2L In2Te3 (α-In2Se3 type, fourfold sides inward, AcBbA BcCaB), site order: bottom to top, uppercase = anion; HSE06 on r2SCAN+rVV10 geometries (remark: not checked against measurements; a layer's own planes slip at some shifts, so it may keep its form only by symmetry); mean electrostatic potential at the upper layer's atoms minus the lower's -29.7 mV